1. rhombohedral HfSnO3 (R3m): RPA@r2SCAN ΔEf -2.7 eV atom⁻¹
2. Cd3ZnSTe3 (P3m1): PBEsol ΔEf -0.4 eV atom⁻¹
3. tetragonal Ag2BeSiS4 (I-42m): r2SCAN ΔEf -0.6 eV atom⁻¹
4. rhombohedral SnPd3Se5 (R3): MACE-MPA-0 (machine-learned potential) ΔEf -0.3 eV atom⁻¹
5. orthorhombic Al2GaAs3 (Pmn21): revTPSS (remark: doubtful: it includes the strain energy of another functional's geometry) ΔEf -0.4 eV atom⁻¹
6. monoclinic ordered Ge0.5Sn0.5O2 (Cc): HSE06 (remark: doubtful: it includes the strain energy of another functional's geometry) ΔEf -1.5 eV atom⁻¹
7. rhombohedral W2CSe2 (R-3m): r2SCAN+D3(BJ) ΔEf -0.2 eV atom⁻¹
8. BaFeRhP2 (I-4m2): PBEsol ΔEf -1.0 eV atom⁻¹
9. cubic GaCa3O (Pm-3m): r2SCAN+rVV10 ΔEf -1.5 eV atom⁻¹
10. Mg2ZnPb3Se3Te3 (P31m): LDA (remark: doubtful: it includes the strain energy of another functional's geometry) ΔEf -0.6 eV atom⁻¹
11. lithium niobate-type FeTiO3: WC (remark: doubtful: it includes the strain energy of another functional's geometry) ΔEf -2.4 eV atom⁻¹; vs measured: FeTiO3 (ilmenite, R-3): formation enthalpy -1231.9 kJ/mol (298 K, internally consistent dataset, optimised value)
12. HfTa3CN3 (Amm2): HSE06 (remark: doubtful: it includes the strain energy of another functional's geometry) ΔEf -1.1 eV atom⁻¹
13. BaIr (P63/mmc): HSE06 (remark: doubtful: it includes the strain energy of another functional's geometry) ΔEf -0.2 eV atom⁻¹
14. hexagonal WHgN2 (P63/mmc): PBEsol ΔEf 0.0 eV atom⁻¹
15. AgCs2GaF6 (P-3m1): PBEsol ΔEf -2.4 eV atom⁻¹
16. triclinic ordered Sn0.5Ge0.5Te1.25Se0.75 (P1): PET-MAD-S 1.6 (machine-learned potential) ΔEf -0.2 eV atom⁻¹
17. rhombohedral CrMgCl6 (R-3): MS-PBEl (remark: doubtful: it includes the strain energy of another functional's geometry) ΔEf -1.1 eV atom⁻¹
18. rhombohedral Zn3RhCa2 (R-3m): rVV10 ΔEf -0.4 eV atom⁻¹
19. monoclinic V2Nb2CN3 (Pm): HSE06 (remark: doubtful: it includes the strain energy of another functional's geometry) ΔEf -0.9 eV atom⁻¹
20. orthorhombic ZnBa2P2 (Ibam): PBEsol ΔEf -0.9 eV atom⁻¹
21. cubic GaAuTi (F-43m): r2SCAN ΔEf -0.5 eV atom⁻¹
22. monoclinic SnAg2BeTe2Se2 (C2): HSE06 ΔEf -0.4 eV atom⁻¹
23. trigonal HgB2Si8N8 (P-3m1): PBEsol+D3(BJ) ΔEf 1.1 eV atom⁻¹
24. TaPd2 (Immm): LAK (remark: doubtful: it includes the strain energy of another functional's geometry) ΔEf -0.3 eV atom⁻¹